Computed values

* Fe6Pt2PdNi (space group P4mm), Ru substituting for Fe (site 1 of 6), 8.33% Ru: SOGGA (remark: doubtful) electronic DOS in a window of about ±0.4 eV centered on the Fermi energy 0.975 states/eV per atom, spin polarisation in the vicinity of the Fermi level -19.11 %, total spin magnetic moment of the cell 25.53 μ_B, largest single-site spin moment (m_max) 2.824 μ_B
* GaAl2In3P3Sb3 (space group Pmm2): r2SCAN meta-GGA theoretical density 4.729 g/cm³, mean nearest-neighbour (NN) spacing 2.525 Å, lattice parameter a 4.228 Å, unit cell dimension b 12.85 Å, cell length c 5.987 Å, average nearest-neighbor distance around Al (CN = 4) 2.496 Å
* Ba6IrPt (space group R-3), (11-20) surface, 11.4 Å film: r2SCAN meta-GGA vacuum work function 2.18 eV
* AgCuGa2Te3Se (space group P1): SevenNet-0 (machine-learned potential) V/N 28.4 A^3/atom
* (1 0 0) LaIrAuGa2 surface (space group P4/nmm), 6.4 Å slab: r2SCAN meta-GGA mean nearest-neighbour (NN) spacing 2.622 Å, distance between the top and bottom atomic planes of the slab 4.727 Å, shortest interatomic distance d_min 2.454 Å
* NiAlS2 (space group I-42d): optB86b-vdW (remark: doubtful: it includes the strain energy of another functional's geometry) formation energy from the elements -0.83 eV per atom
* Y4CuIn (space group P21/m), (100) surface, 10.4 Å film: DFT (PBEsol) vacuum work function 3.27 eV
* Y3RhSi3 (space group P-1), neutral vacant Y site (VY) (16-fold site), 28-atom supercell: r²SCAN+SOC electronic DOS in a window of about ±0.4 eV centered on the Fermi energy 0.557 states/eV per atom
* Ba2YS3, (10-10) film, about 14 Å thick (on the ordered crystal's own axes), with Pb for the outermost Ba: BLYP electronic DOS in a window of about ±0.2 eV centered on the Fermi energy 0.411 states/eV per atom
* Ba4BiP (space group P4/mmm), neutral Bi-on-Ba antisite defect (BiBa), 24-atom supercell: r2SCAN meta-GGA electronic DOS in a window of about ±0.4 eV centered on the Fermi energy 0.507 states/eV per atom
* Ta6Nb (space group R-3), (10-11) surface, 8.2 Å film: HSE12s (remark: doubtful: it includes the strain energy of another functional's geometry) surface energy per unit area 2.90 J/m2
* BaLaTe2 (space group P63/mmc): r2SCAN meta-GGA lattice parameter a 4.683 Å, cell length c 16.14 Å